Computed values

With HISS, we obtain for the (1 0 0) face of In₂Ga₃As₂Sb₃ [Imm2] (6.5 Å thin film) a calculated smallest direct gap of 0.857 eV. Calculations on Al₂BAs₃ [Imm2] with HSE yield a calculated smallest direct gap of 1.735 eV. With HSE, we obtain for the (112̄0) face of Ga₄BAs₄Sb [R3m] (7.9 Å thin film) a calculated smallest direct gap of 1.782 eV. With r²SCAN, we obtain for the (1 0 0) face of Cs₂SnBrI₃ [Immm] (11.5 Å thin film) a calculated smallest direct gap of 1.524 eV.